DFT-r2SCAN run on monoclinic Y₆ScGaN₈ (P2/m) finished: theoretical band gap = 0.8 eV
PBEsol0 run on monoclinic AlGaS₂ (Cm) finished: theoretical band gap = 3.0 eV
HSEsol run on monoclinic Pt₃Si, +1.5% biaxial (001) strain at constant perpendicular cell length finished: theoretical band gap = 0.0 eV
DFT-HSE06 run on α-Mg₂V₂O₇, uniaxial [010] strain of -2% finished: theoretical band gap = 4.9 eV
r²SCAN+SOC run on Zr4PbC2Se (P-6m2) finished: theoretical band gap = 0.0 eV
DFT-PBEsol run on rhombohedral LuSF (R3̄m), +3.38% [0001]/[112̄0] shear strain finished: theoretical band gap = 2.1 eV
HSE12 run on cubic WSi (P2₁3), uniaxial [111] strain of +4.5% finished: theoretical band gap = 0.0 eV
DFT-HSE06 run on InSb3Se2Te4 (Imm2) finished: theoretical band gap = 0.0 eV